Computed values

Compound	Space group	System	Theory	Remark	Result
zinc-blende GaP	F-43m	Sn on P's site, charge 0, spin 1/2, about C1 symmetry	r2SCAN on HSE06 geometries	-	sum of Ga atomic spin populations 0.30 electrons; sum of P atomic spin populations 0.44 electrons; sum of Sn atomic spin populations 0.26 electrons
wurtzite GaN	No. 186	(Mn_Ga–N_i) defect complex, charge +1, spin 2, about Cs symmetry	PBEsol on HSE06 geometries	a state with opposed spins is lower; not HSE06's ground state	sum of Ga atomic spin populations 0.18 electrons; sum of Mn atomic spin populations 2.82 electrons; sum of N atomic spin populations 1.00 electrons